compound; system; functional; remark; result
SiBr2CH3* dissociating to CH3* + SiBr2* on Mo/Si-terminated tetragonal MoSi2 (110); -; r2SCAN+rVV10//rev-vdW-DF2; not checked against measurements; reaction energy relative to isolated adsorbed species, without coadsorbate interactions 0.61 eV
β-Si3N4(0001) with 6.0 NH2 and 6.0 NH per nm²; reaction N-H* + VCl4 → N-VCl3* + HCl (first ligand exchange), 1.50 nm² cell; RPBE//r2SCAN+rVV10; "not checked against measurements; other bonds change too"; "energy of reaction between isolated reactants and isolated products 0.36 eV; energy of the adsorbed products relative to the separated reactants, before desorption 0.08 eV; desorption energy E_des (gaseous product) 0.28 eV"
fluorinated α-Al2O3(0001) with 15.3 F/nm²; ligand transfer F* + SiH2Cl2 → Cl* + SiH2FCl, which hands Cl to a top Al atom (originally bonded to 3 O and 3 F), 1.37 nm² cell; r2SCAN+rVV10; "not checked against measurements; a surface atom is also pulled from its site; the product has a lower form"; "E_rxn, isolated reactants to isolated products 2.41 eV; desorption energy of the product molecule 0.59 eV"
the reaction Al(C2H5)(dmap)* → Al(C2H5)* + dmap* on Al-terminated Ni2Al3(10-11); dmap: 1-dimethylamino-2-propoxide; optB88-vdW//rev-vdW-DF2; this method puts whole depositions too far uphill; reaction energy relative to isolated adsorbed species, without coadsorbate interactions -0.14 eV